Formula  System  Functional  Remark  Passivation energy with atoms taken from or released to H2 and F2 molecules, E_F at mid-gap of GaN (negative exothermic) [eV]  Passivation reaction energy (negative if exothermic) from HF (Fermi level at mid-gap of GaN) [eV]
O vacancy with added H and F near the interface of Al2O3 on GaN(0001)  Ga-face (0001) GaN/a-Al2O3 interface 1, 0.8 Å into the Al2O3  HSE06 hybrid DFT  one site in one model; a lower structure may be missing; not checked against measurements  -5.18  -2.28